According to transition-state theory on RPBE with r2SCAN+rVV10's prefactor, Bi adatom at a close-packed Ag(100) step (remark: the same calculation in r2SCAN+rVV10 missed its lab check on barriers) has an interlayer mass-transport rate per path, hopping mechanism, downward, at 25 °C of 0.00011 s⁻¹, an interlayer mass-transport rate per path, hopping mechanism, downward, at 100 °C of 0.19 s⁻¹, an interlayer mass-transport rate per path, hopping mechanism, downward, at 250 °C of 1000 s⁻¹ and an interlayer mass-transport rate per path, hopping mechanism, downward, at 400 °C of 120000 s⁻¹. At the PW6B95-D3(BJ)//ωB97X-D3(BJ) level, the pre-reaction complex for the gas-phase abstraction reaction SnCl2 + CH3 → SnCl + CH3Cl (doublet) (remark: not checked against measurements) shows a ΔH(298 K) relative to separated reactants of -88.1 kJ/mol. At the optB88-vdW//rev-vdW-DF2 level, SiCl3I on the Si-terminated (110) surface of Mo5Si3 (remark: the same calculation in rev-vdW-DF2 missed its lab check) shows a chemisorption or physisorption energy (negative if bound) of -0.69 eV and an energy of formation from HCl(g), SiH4(g), HI(g) and H2(g) of -3.78 eV. According to ωB97M-V//ωB97X-D3(BJ), the oxidative addition IrH(PF3)3(g) + Si2H6(g) → IrH(SiH3)2(PF3)3(g) has a κ_Eck at 100 °C for the highest-lying TS of 1, a κ_Eck at 200 °C for the highest-lying TS of 1, a κ_Eck at 300 °C for the highest-lying TS of 1 and a κ_Eck at 400 °C for the highest-lying TS of 1. According to HSE06 on r2SCAN+rVV10 geometries, wurtzite GaN alloyed with Ca and Zr at 16.7% and 16.7% of the cation sites, respectively ((0001) film at 0% biaxial strain, one quasi-random Ga32Ca8Zr8N48 cell, lowest unconstrained path found for polarization reversal in 48 formula units) (remark: not checked against measurements) has a barrier height for polarization switching of 59.2 meV per formula unit. At the DFT-r2SCAN level, Si on Hf's site next to Ti on Hf's site in HfSiO4 (I41/amd) (in its lowest form at each charge) (remark: the supercell may bias an open shell's anisotropy; not checked against measurements) shows an algebraically smallest eigenvalue of P_ij, the elastic dipole tensor, in the +1 charge state with E_F at the valence-band edge (positive if the crystal expands) of -31.4 eV, an intermediate principal double-force moment of the defect (elastic dipole, positive = expansive), charge +1, Fermi level at the top of the valence band of -26.4 eV and a largest principal elastic dipole component, q = +1, Fermi level referenced to and set at the VBM (positive sign for lattice dilation) of -10.0 eV. According to DD-PBE0 on HSE06 geometries, a substitutional S impurity at the O site paired with a substitutional S impurity at the O site (S_O–S_O) in m-hafnium(IV) oxide (charge +1, spin 1/2, on the O site with 3 Hf at a mean 2.08 Å and the O site with 3 Hf at a mean 2.08 Å, about C1 symmetry, nucleus: O with 4 Hf at 2.17 to 2.24 Å, 2.78 Å from the atom with the most spin) (remark: this charge is never the stable one) has a ¹⁷O Fermi contact term of -18.6 MHz, a uniaxial hyperfine constant b of the oxygen-17 nucleus (A∥ = a + 2b) of -5.17 MHz and an atomic spin population (Voronoi partitioning) of 0.036 electrons. According to HSE06-D3(BJ)//r2SCAN+rVV10, the reaction O-H* + SiMe3(NEt2) → O-SiMe3* + HNEt2 (first ligand exchange) on amorphous SiO2 with 4.1×10¹⁴ OH/cm² (1.45 nm² cell) (remark: r2SCAN+rVV10 missed its lab check on barriers; a higher saddle may lie on the way; one patch of a glass that a learned potential made; the reference surface relaxed to a lower form; the saddle covers only a later part of the step; the saddle covers only part of the step) has a reverse barrier from the adsorbed products of 0.99 eV. According to PBE0-D3(BJ)//ωB97X-D3(BJ), dissociative electron attachment to gas-phase Mn(SiH3)(CO)5 producing Mn(CO)5⁻ and SiH3 (remark: not checked against measurements; the double hybrid and the other functionals disagree) has a minimum energy thermochemically required for the reaction at 0 K of 0.02 eV. According to harmonic transition-state theory on rev-vdW-DF2, the surface step Si3H8* + Br* → SiH3SiH2SiH2* + HBr* on the Si-terminated (112) surface of tetragonal WSi2 with 6.4 pre-adsorbed Br per nm² (1.24 nm² cell) (remark: this method missed its lab check on clean surfaces' barriers; the surface itself rearranges; the layer rearranges into a higher form than its reference, and a lower one may exist; the layer has a lower arrangement that the search missed; the barrier may be too high, as the path starts above the reactants' lowest state) has a base-10 logarithm of the per-site forward rate constant in s⁻¹ at 200 °C and unit coverages of -11.8, a base-10 logarithm of the per-site forward rate constant in s⁻¹ at 300 °C and unit coverages of -7.7 and a base-10 logarithm of the per-site forward rate constant in s⁻¹ at 400 °C and unit coverages of -4.9. At the ωB97X-D3(BJ) level, the reactant complex of the gas-phase ligand exchange Ru(acac)2(CO)2 + BH3 → RuH(acac)(CO)2 + BH2OC(CH3)(CHC(CH3)(O)) (singlet; acac: acetylacetonate) shows an entropy minus the summed entropies of the isolated reactants, all at 1 bar and 298 K of -154.8 J/(mol K) and a net Hirshfeld charge on the first reactant moiety of 0.39 e. At the DFT-HSE06 level, C replacing O, with added H, close to the interface of the a-SiO2/a-InGaZnO4 heterostructure, model no. 2 (3.4 Å into the amorphous InGaZnO4 from interface 2) (remark: one site in one model; the defect moves or rebonds away from this site; an unsure charge correction; its depth differs with its charge; the passivant doesn't stay bonded at the defect; includes a wider rearrangement of the stack; not checked against measurements) shows a H binding energy at fixed charge state q = +5 (free-atom reference, positive = bound) of 3.59 eV. At the r2SCAN+rVV10 level, Sc,W-codoped polar orthorhombic Hf0.5Zr0.5O2 (Pca2₁) with 12.5% Sc and 6.25% W on the cation sites (stress-free, one quasi-random Hf13Zr13Sc4W2O64 cell) (remark: not checked against measurements) shows an ε_∞ (mean) of 5.00. According to PBEsol ΔSCF on r2SCAN geometries, Sr on La's site next to Zr on La's site in hexagonal La2O3 (P-3m1) (charge 0, atom: Zr with 5 O at 2.04 to 2.20 Å, part of the defect) (remark: such values missed their lab check, which had only other elements) has a Zr 3d core-level binding energy shift relative to substitutional Zr on the La site in charge state +1 of -0.23 eV. At the r2SCAN on HSE06 geometries level, a Ge-vacancy complex (Ge_C–v_C) in C (carbon) (Fd-3m) (charge 0, spin 1, about D3d symmetry) (remark: such values missed their lab check; not corrected for spin contamination) shows an electron spin dipole-dipole part of the fine-structure parameter D of 1109 MHz and a magnitude of the transverse zero-field splitting from dipolar spin-spin coupling alone of 0.00 MHz. At the harmonic transition-state theory on optB88-vdW//rev-vdW-DF2 level, the reaction IrCl3* → IrCl2* + Cl* on Ir(111) precovered with 15.5 Zn per nm² (1.03 nm² cell) (remark: the same calculation in rev-vdW-DF2 missed its lab check on clean surfaces' barriers; may be too fast, as any rise to the separated fragments isn't counted) shows a common logarithm of the reaction probability per molecule striking the surface from the gas at 300 °C of 0.0.